Ru(0001) (clean surface), surface Ru atom (bonded to 9 Ru, and to Cl and Nb of the adsorbate; 0.1 Å above the adsorbate-free surface's top heavy atom; one of 2 alike) beside intact adsorbed NbCl5, adsorbed at a surface density of 0.99 × 10¹⁴ per cm² / r²SCAN ΔSCF on r²SCAN+rVV10 geometries (remark: its lab check passed, but had no case like this) / Ru 3d5/2 core-electron binding energy (CEBE) from EF on a scale anchored to one measured line 279.75 eV / XPS chemical shift of Ru 3d5/2 from the substrate component -0.25 eV / initial-state contribution to the Ru 3d5/2 core-level shift relative to the substrate peak -0.21 eV / ΔBE_final(Ru 3d5/2) vs. substrate peak -0.04 eV